DFT results

Compound & Functional & Energy from the start [eV] \\
\hline
Si: silicon with 2 Si removed, in charge state +1, structure d0893d & PBEsol & -1.22 \\